First-principles data

[r2SCAN] Sn4AuCs3 [#59]: formation energy per atom = -0.4 eV atom⁻¹
[r2SCAN] Zr6PdZn [Pm-3]: formation energy per atom = -0.2 eV atom⁻¹
[r2SCAN] GaTcSc [#74]: formation energy per atom = -0.5 eV atom⁻¹
[r2SCAN] Pd5Se2 [#15]: formation energy per atom = -0.2 eV atom⁻¹
[r2SCAN] MnHf [#221]: formation energy per atom = 0.0 eV atom⁻¹
[r2SCAN] GaMn2 [#139]: formation energy per atom = -0.1 eV atom⁻¹
[HSE06] GaCd2CuTe4 [#121]: formation energy per atom = -0.5 eV atom⁻¹
[r2SCAN] TiErSi [#129]: formation energy per atom = -0.7 eV atom⁻¹
[r2SCAN] MoW4O12 [#12]: formation energy per atom = -2.1 eV atom⁻¹
[r2SCAN] ZnGeAsP [#24]: formation energy per atom = -0.3 eV atom⁻¹
[r2SCAN+U] CoLaSrO4 [#107]: formation energy per atom = -2.7 eV atom⁻¹
[r2SCAN] SnZnGd [#194]: formation energy per atom = -0.7 eV atom⁻¹
[r2SCAN+U] WMn3O6 [#148]: formation energy per atom = -2.1 eV atom⁻¹
[r2SCAN] Sc5O7 [#12]: formation energy per atom = -3.7 eV atom⁻¹
[r2SCAN] PaCaLiF8 [#82]: formation energy per atom = -4.0 eV atom⁻¹
[r2SCAN] SnTaTi2 [#225]: formation energy per atom = -0.2 eV atom⁻¹
[r2SCAN+U] FeCuO3 [#51]: formation energy per atom = -0.8 eV atom⁻¹
[r2SCAN] Ti3GeC2 [#194], spin polarization neglected: formation energy per atom = -1.0 eV atom⁻¹
[r2SCAN] Ru4Mn2BaO11 [#186]: formation energy per atom = -1.6 eV atom⁻¹
[r2SCAN+U+rVV10] Sr4CuMn2O9 [P1]: formation energy per atom = -2.5 eV atom⁻¹
[r2SCAN] CeK2Te3O12 [#166]: formation energy per atom = -1.7 eV atom⁻¹
[r2SCAN] Pb2Pd2Sr [#12]: formation energy per atom = -0.6 eV atom⁻¹
[r2SCAN] inverse perovskite PbEu3O: formation energy per atom = -1.7 eV atom⁻¹
[r2SCAN] CoZrGe2 [#129]: formation energy per atom = -0.5 eV atom⁻¹
[HSE06] CeNa2Rb2O4 [#12]: formation energy per atom = -2.0 eV atom⁻¹
[r2SCAN] Sc6SiS5 [#12]: formation energy per atom = -1.9 eV atom⁻¹
[r2SCAN+rVV10] Cd2OTe [#122]: formation energy per atom = -0.8 eV atom⁻¹
[r2SCAN] Co8NbHf3 [#160]: formation energy per atom = -0.2 eV atom⁻¹
[r2SCAN+rVV10] ordered Mg0.5Hg0.5PbAs2 [#82]: formation energy per atom = -0.1 eV atom⁻¹
[r2SCAN] Mo3B2 [#127]: formation energy per atom = -0.4 eV atom⁻¹
[r2SCAN] SnMgAg2S4 [#81]: formation energy per atom = -0.5 eV atom⁻¹
[r2SCAN] CuAlSnS4 [Imma]: formation energy per atom = -0.8 eV atom⁻¹